Calculated properties

| Compound | Symmetry | System | Theory | Remark | Result |
|---|---|---|---|---|---|
| indium phosphide | F-43m | tensile loading in the [211] direction, uniaxial stress state | r²SCAN | - | volume strain εV in tension at ε = 15% 7.5 %; volume strain εV in tension at ε = 17.5% 9.0 %; volume strain εV in tension at ε = 20% 10.7 %; volume strain εV in tension at ε = 21.2% 11.6 %; volume strain εV in tension at ε = 22.5% 13.0 % |
| the aqueous cleavage of the Si-N bond of Si(NH2)2F-NHSiH3 (a cluster model of silicon nitride) by two HF | - | 3 further explicit waters, etchant at 1 mol/L, its parts already together, associative path | ωB97M-V/C-PCM//B3LYP-D4 | this method missed its lab check | relative Gibbs energy of the pre-reactive complex (25 °C, separated reactants as zero) 5.1 kJ/mol; Gibbs free energy of the first transition state (Si-F bond formation and H transfer) relative to the separated reactants at 25 °C 13.4 kJ/mol; ΔG(INT1, adduct) at 25 °C relative to separated reactants -37.2 kJ/mol; relative Gibbs energy of TS2 (hydrogen transfer, 25 °C, separated reactants as zero) -24.9 kJ/mol; free energy of intermediate 2 (an adduct) with respect to the isolated reactants at 25 °C -52.3 kJ/mol; G_rel of the 3rd intermediate (adduct, T = 25 °C, zero at isolated reactants) -106.5 kJ/mol |
| gaseous Zr(OMe)4 | - | name: tetramethoxozirconium | PBE0-D3(BJ)//ωB97X-D3(BJ) | not checked against measurements | ionisation energy (vertical) 9.07 eV; adiabatic ionisation potential (AIP) 8.83 eV |
| gaseous RuCl3(NH2) | - | name: amidotrichlororuthenium | PBE0-D3(BJ)//ωB97X-D3(BJ) | not checked against measurements; a ground state's spin is unsure | electron affinity E(optimized neutral) − E(optimized anion) 3.32 eV; negative-ion vertical detachment energy 3.81 eV |
| hydroxylated wurtzite ZnO(0001), with 5.6 bridging OH per nm² | - | surface O atom (bonded to 3 Zn, and to In of the adsorbate; 0.1 Å below the adsorbate-free surface's top heavy atom) beside the adsorbed product of the step O-H* + InMe3 → O-InMe2* + CH4, coverage 0.92 per nm² | r2SCAN+rVV10 | the slab has an unscreened polarization field; the product may have lower forms | minimum O–Zn bond length 2.03 Å; maximum O–Zn bond length 2.18 Å; r(O_surf–In_ads) 2.12 Å |
| a-In–Ga–Zn–O with cation ratio In:Ga:Zn = 5:1:3 | - | Ga atom (neighbours O at 1.79, 1.84 and 1.84 Å; nearest metal In at 3.01 Å; 2.13 Å from the defect) with the most spin in its sphere at an O vacancy (charge +1; the missing O was bonded to 2 In, 1 Ga and 1 Zn; nearest metals Ga at 2.1 Å, In at 2.2 Å, In at 2.5 Å, Zn at 2.5 Å and In at 3.5 Å) | r²SCAN | not checked against measurements; a learned potential made the glass; the structure isn't a minimum in HSE06; it may ionize in a larger cell; this method's Ga and In couplings were 30 to 70% too small in two measured radicals; the isotropic part lacks core polarization; this form is never the stable one in HSE06 | a_iso for ⁶⁹Ga 578 MHz; ⁶⁹Ga principal HFCC (smallest in magnitude) 545 MHz; ⁶⁹Ga HFC tensor principal value of intermediate magnitude 547 MHz; principal ⁶⁹Ga hyperfine coupling constant of largest magnitude 642 MHz |
| amorphous oxide of Ga and Zn in the atomic ratio 1:2 | - | Ga atom (neighbours O at 1.86, 1.99, 1.99 and 2.17 Å; H at 1.63 Å; nearest metal Zn at 2.91 Å; 1.63 Å from the defect) at interstitial H (charge -1; as H on metal; nearest metals Ga at 1.6 Å, Zn at 1.8 Å, Zn at 2.8 Å, Ga at 2.9 Å and Ga at 2.9 Å) | LAK ΔSCF on r2SCAN geometries | not checked against measurements; a learned potential made the glass; usually not the lowest form at this charge; without the cell's charged background, about 0.2 eV higher per unit of positive charge | Ga 2p chemical shift in binding energy, referenced to the average of all Ga sites in the defect-free film 0.03 eV |
| first transition state in the aqueous cleavage of the Ge-O bond of Ge(OH)3-OSiH3 (a cluster model of SiGe's oxide) by two HF | - | 3 further explicit waters, etchant at 1 mol/L, its parts already together, associative path; at this point: Ge-F forms and H transfer | ωB97M-V/SMD//B3LYP-D4 | - | Ge–O(leaving group) Wiberg bond index 0.68; charge of the central Ge in Knizia's intrinsic atomic orbital scheme 1.76 e; leaving O atom charge (IAO) -0.97 e; Wiberg index of the developing Ge···F bond 0.15 |
| the reactant complex of the gas-phase reaction WCl5 + SiH(NH2)3 → WHCl4 + SiCl(NH2)3 | - | doublet; second reactant: a molecular model of a hydride on nitride; surface modeled: silicon nitride | PW6B95-D3(BJ)//ωB97X-D3(BJ) | not checked against measurements; strong spin-orbit coupling is left out | H_rel (298 K, separated reactants as zero) -117.3 kJ/mol |
| the reaction cyclo[CH2CH2CH2CH2CHCH]* → cyclo[CH2CH2CH2CHCHCH]* + H* on Co(0001) | - | - | harmonic transition-state theory on RPBE//rev-vdW-DF2 | the reactant is unbound in this method, so this means little | log10 kf(200 °C) in s⁻¹ 10.1; log10 kf(300 °C) in s⁻¹ 10.6; log10 kf(400 °C) in s⁻¹ 11.0 |
| gaseous CoO | - | name: cobalt monoxide | ωB97M-V//ωB97X-D3(BJ) | - | spin multiplicity of the ground state 4 |
| polar o-phase (Pca21) Hf₀.₂₅Zr₀.₇₅O₂ containing uncompensated O vacancies at a site concentration of 1.56% | - | σ = 0, one Zr₂₄Hf₈O₆₃ SQS supercell, coherent polarization reversal with polar/spacer layer exchange | r2SCAN+rVV10 | this method missed its lab check; real films switch at far lower fields | intrinsic coercive field from the maximum slope of the switching path, forward 12.6 MV/cm; Ec,int from the path's maximum slope, backward direction 10.4 MV/cm |
| t-ZrO₂ (P42/nmc) | - | epitaxial constraint: polar phase (101), biaxial strain -2%, orientation chosen by lowest energy for this phase | r2SCAN+rVV10 | - | average effective coordination number of Zr 6.7; mean Zr bond length 2.143 Å; average effective coordination number of O 3.3; mean O bond length 2.143 Å |
| zinc selenide | F-43m | substitutional Co solute on the Zn site at a coherent (111) twin boundary, rotation-type twin, total supercell charge 0 | r²SCAN | not checked against measurements | E_seg at the site nearest the fault plane, negative for binding 0.016 eV; minimum segregation energy among sites near the fault, negative if attractive 0.000 eV; Δγ per 1% of sites (dilute random solution estimate) 0.2 mJ/m² |
| HfAl₂O₅ in the amorphous state | - | reaction Al-O + HF → Al-F + H-O of one molecule with one Al-O bond, for one 1.85 Å Al–O bond chosen for its low-energy transition state, attacked Al coordinated by 5 O, leaving O by 3 Al, Al–O–Al angles 95° and 125° to that bond | r2SCAN on r2SCAN+rVV10 geometries | the same calculation in r2SCAN+rVV10 missed its lab check on reaction energies; a learned potential made the glass; other bonds change too; the search is unsure in glasses with a metal; the molecule falls apart with no barrier; the attacked bond doesn't fully break | ΔEr with respect to the isolated gas molecule and the empty glass host (exothermic if < 0) -0.64 eV |
| a-In–Ga–Zn–O with cation ratio In:Ga:Zn = 1:3:2 | - | O atom (bonded to 2 Ga and 1 Zn at 1.88 to 1.98 Å), defect-free quenched configuration #3 | HSE06 on r2SCAN geometries | such values missed their lab check; a learned potential made the glass | oxygen-17 quadrupolar coupling C_Q 4.07 MHz |
| aqueous conversion of [Y(C2H4NO2)(H2O)6]²⁺ (square antiprismatic, singlet, ligand bound by 1 amine N and 1 carboxyl O) to [Y(C2H5NO2)(OH)(H2O)6]²⁺ (square antiprismatic, singlet, ligand bound by 1 carboxyl O, protonated at amine N) | - | balanced by liquid water; ligand, in any protonation state: glycinate | ωB97M-V/SMD//B3LYP-D4 with 12 explicit outer waters and a learned potential's vibrations | not checked against measurements; unsure by about 10 kJ/mol | ΔG°(25 °C) 25.0 kJ/mol |
| gas-phase dissociative electron attachment e⁻ + SnH3(NHtBu) → SnH2(NHtBu) + H⁻ | - | - | PBE0-D3(BJ)//ωB97X-D3(BJ) | not checked against measurements | thermochemical reaction threshold ΔE(0 K) 2.31 eV |
| the reaction cyclo[C(CH3)CH2CH2CH2CHCH]* → cyclo[C(CH3)CH2CH2CHCHCH]* + H* on Mo(110) | - | - | rev-vdW-DF2 | not checked against measurements | reaction energy with each species adsorbed separately -0.63 eV |
| a-In–Ga–Zn–O with cation ratio In:Ga:Zn = 5:1:6 | - | O atom (bonded to 2 In, 1 Ga and 1 Zn; 2.75 Å from the defect) at interstitial H (charge -1; as H on metal; nearest metals In at 1.9 Å, In at 2.0 Å, In at 2.2 Å, Zn at 2.9 Å and In at 3.5 Å) | r²SCAN | not checked against measurements; a learned potential made the glass; usually not the lowest form at this charge; includes a lasting rearrangement of the glass; without the cell's charged background, about 0.2 eV higher per unit of positive charge; with the core hole its sign may differ | O 1s BE shift (initial state only) vs. mean O BE of the defect-free film 0.38 eV; initial-state O 1s core-level shift (CLS) from the same atom's binding energy in the pristine structure 0.01 eV |
| Hf(NEt2)4 adsorbed on amorphous SiO2 with 4.1 F per nm² | - | molecularly adsorbed at 0.69 per nm² | r2SCAN+rVV10 | one small patch, and a learned potential made the glass; the surface is metastable, as it has a lower form | Bader net charge on the adsorbed molecule or its fragments 0.11 e; adsorption-induced change in vacuum level, ΔE_vac -1.03 eV |
| a-HfO₂ slab with 6.7 surface OH per nm² | - | dimethylbis(methylcyclopentadienyl)hafnium adsorbed on a full inhibitor layer of bis(dimethylamino)dimethylsilane (bound by SiMe2(NMe2)2 + H* → SiC4H12N* + C2H7N; 1.7 per nm²), supercell area of 1.19 nm² | rev-vdW-DF2//r2SCAN+rVV10 | not checked against measurements; crowded by its periodic images; one patch of a glass that a learned potential made | molecular adsorption energy (negative if bound) -0.60 eV |
| Ir(CH₂CHCH₂)₂* → Ir(CH₂CHCH₂)(CH₂CHCH)* + H* on Al/Ir-terminated IrAl(110) | - | - | harmonic transition-state theory on optB88-vdW//rev-vdW-DF2 | the same calculation in rev-vdW-DF2 missed its lab check on barriers; a bond is so stretched that an adsorbate may be little more than its pieces | log10 kf(200 °C) in s⁻¹ 11.9; log10 kf(300 °C) in s⁻¹ 12.1; log10 kf(400 °C) in s⁻¹ 12.2 |
| amorphous oxide of In and Zn in the atomic ratio 1:1 | - | Zn atom (bonded to 4 O; to 5 O without the defect; 2.28 Å from the defect) at an O vacancy holding two H (charge +2; as one H on metal and a hydroxyl; the missing O was bonded to 3 In and 1 Zn; nearest metals Zn at 1.9 Å, In at 2.2 Å, In at 2.2 Å, In at 2.7 Å and Zn at 3.3 Å) | HSE06 on r2SCAN geometries | such values missed their lab check; a learned potential made the glass; the structure isn't a minimum in HSE06 | nuclear quadrupole coupling constant C_Q of ⁶⁷Zn -18.8 MHz |